DFT results

| compound | case | theory | smallest F-Ti-MeCp angle [degrees] | largest F-Ti-MeCp angle [degrees] |
|---|---|---|---|---|
| gaseous Ti(MeCp)F3⁻ | doublet, anion of: trifluoro(methylcyclopentadienyl)titanium | ωB97X-D3(BJ) | 109 | 126 |